DFT results

HSE06//r2SCAN+rVV10 run on GaN(10-10) terminated by one OH per top Ga and one H per top N, loaded with 6.1 HCl/nm², reaction HCl(g) → HCl(surface, split or whole), 0.99 nm² cell (remark: not checked against measurements; a rebuilt layer, which a real surface needn't reach) finished: mean reaction energy (from zero up to this coverage) = -0.90 eV, mean reaction energy (from 4.1 per nm² up to this coverage) = -0.76 eV
RPBE//r2SCAN+rVV10 run on hydroxylated α-Al2O3(1-102), with 4.1 terminal OH and 4.1 bridging OH per nm², after replacing 8.2 OH per nm² by Cl, reaction OH(surface) + 1/2 Cl2(g) → Cl(surface) + 1/2 O2(g) + 1/2 H2(g), 1.22 nm² cell (remark: not checked against measurements; a rebuilt layer, which a real surface needn't reach; the starting surface has a lower form) finished: mean reaction energy (from zero up to this coverage) = 1.63 eV
RPBE//r2SCAN+rVV10 run on niobium (110) surface, bare before adsorption, with 6.5 × 10¹⁴ F atoms/cm² adsorbed, reaction HF(g) → F(surface) + 1/2 H2(g), 0.92 nm² cell (remark: r2SCAN+rVV10 missed its lab check) finished: mean reaction energy (from zero up to this coverage) = -1.70 eV
r2SCAN+rVV10 run on initially bare Si(111), with adatoms and rest atoms (2×2), after adsorbing 1.3 F per nm², reaction 1/2 F2(g) → F(surface), 1.53 nm² cell (remark: this method missed its lab check on metals) finished: mean reaction energy (from zero up to this coverage) = -4.80 eV
r2SCAN+rVV10 run on ruthenium (0001) surface, bare before adsorption, with 5.3 × 10¹⁴ I atoms/cm² adsorbed, reaction I(g) → I(surface), 0.76 nm² cell (remark: this method missed its lab check) finished: mean reaction energy (from zero up to this coverage) = -3.84 eV
RPBE//r2SCAN+rVV10 run on H-terminated Ge(111) (one H per top Ge atom) with 0.8 H per nm² replaced by Br, reaction H(surface) + 1/2 Br2(g) → Br(surface) + 1/2 H2(g), 1.25 nm² cell (remark: r2SCAN+rVV10 missed its lab check on metals) finished: mean reaction energy (from zero up to this coverage) = -1.20 eV
rev-vdW-DF2//r2SCAN+rVV10 run on pristine rutile GeO2(110) after substitution of 2 F for each of 5.6 O/nm², reaction O(surface) + F2(g) → 2 F(surface) + 1/2 O2(g), 1.07 nm² cell (remark: not checked against measurements; sensitive to the slab's thickness) finished: mean reaction energy (from zero up to this coverage) = -3.94 eV
rev-vdW-DF2//r2SCAN+rVV10 run on diamond(111), with one H on each top C atom, after adsorbing 1.1 HF per nm², reaction HF(g) → HF(surface, split or whole), 0.88 nm² cell (remark: r2SCAN+rVV10 missed its lab check on metals; a rebuilt layer, which a real surface needn't reach; this coverage is unstable against its neighbours, or a lower structure was missed) finished: mean reaction energy (from zero up to this coverage) = 2.67 eV
r2SCAN+rVV10 run on I-substituted H/4H-SiC(000-1) (one H atop each outermost C, 9.2 H per nm² replaced), reaction H(surface) + HI(g) → I(surface) + H2(g), 0.98 nm² cell (remark: this method missed its lab check on metals; on the hexagonally stacked one of this polytype's two terraces; this coverage is unstable against its neighbours, or a lower structure was missed) finished: mean reaction energy (from zero up to this coverage) = 1.69 eV, mean reaction energy (from 6.1 per nm² up to this coverage) = 3.54 eV
r2SCAN+rVV10 run on W(110) + 0.5 ML O (2×1, 3-fold hollow) + 7.1 Cl(ads) per nm², reaction HCl(g) → Cl(surface) + 1/2 H2(g), 1.13 nm² cell (remark: this method missed its lab check; a rebuilt layer, which a real surface needn't reach) finished: mean reaction energy (from zero up to this coverage) = -1.23 eV
rev-vdW-DF2//r2SCAN+rVV10 run on rearranged form of bare β-Si3N4(0001), after adsorbing 9.3 H per nm², reaction 1/2 H2(g) → H(surface), 1.50 nm² cell (remark: not checked against measurements; a rebuilt layer, which a real surface needn't reach; its edge-sharing tetrahedra may be unusually reactive) finished: mean reaction energy (from zero up to this coverage) = -1.16 eV, mean reaction energy (from 5.3 per nm² up to this coverage) = -1.12 eV
HSE06//r2SCAN+rVV10 run on rearranged OH-bearing amorphous SiO2 surface at an adsorbed HF coverage of 4.1 nm⁻², reaction HF(g) → HF(surface, split or whole), 1.45 nm² cell (remark: not checked against measurements; a rebuilt layer, which a real surface needn't reach; one patch of a glass that a learned potential made) finished: mean reaction energy (from 2.8 per nm² up to this coverage) = -0.69 eV
RPBE//r2SCAN+rVV10 run on initially bare ZrN(100), after replacing 9.5 N per nm² by 3 F each, reaction N(surface) + 3/2 F2(g) → 3 F(surface) + 1/2 N2(g), 0.84 nm² cell (remark: not checked against measurements; a rebuilt layer, which a real surface needn't reach; its electronic state is in doubt) finished: mean reaction energy (from zero up to this coverage) = -10.42 eV
RPBE//r2SCAN+rVV10 run on pristine CoSi2(111) slab with Si-Co-Si trilayer termination after I adsorption at 0.9 per nm², reaction HI(g) → I(surface) + 1/2 H2(g), 1.10 nm² cell (remark: not checked against measurements) finished: mean reaction energy (from zero up to this coverage) = -0.98 eV
rev-vdW-DF2//r2SCAN+rVV10 run on rhodium (100) surface, bare before adsorption, with 7.0 × 10¹⁴ S atoms/cm² adsorbed, reaction S(g) → S(surface), 1.15 nm² cell (remark: r2SCAN+rVV10 missed its lab check; its electronic state is in doubt; r2SCAN+rVV10's magnetism here may be an artefact) finished: mean reaction energy (from zero up to this coverage) = -5.97 eV
RPBE//r2SCAN+rVV10 run on tantalum (110) surface, bare before adsorption, with 19.6 × 10¹⁴ Cl atoms/cm² adsorbed, reaction HCl(g) → Cl(surface) + 1/2 H2(g), 0.92 nm² cell (remark: r2SCAN+rVV10 missed its lab check; a rebuilt layer, which a real surface needn't reach) finished: mean reaction energy (from zero up to this coverage) = -0.76 eV
RPBE//r2SCAN+rVV10 run on initially bare tetragonal SrTiO3(001), SrO-ended, after replacing 5.0 O per nm² by S, reaction O(surface) + 1/2 S2(g) → S(surface) + 1/2 O2(g), 1.21 nm² cell (remark: not checked against measurements) finished: mean reaction energy (from zero up to this coverage) = 1.00 eV
RPBE//r2SCAN+rVV10 run on gold (100) surface, bare before adsorption, with 11.9 × 10¹⁴ I atoms/cm² adsorbed, reaction HI(g) → I(surface) + 1/2 H2(g), 1.34 nm² cell (remark: r2SCAN+rVV10 missed its lab check; a lower structure may exist; a rebuilt layer, which a real surface needn't reach) finished: mean reaction energy (from zero up to this coverage) = -0.29 eV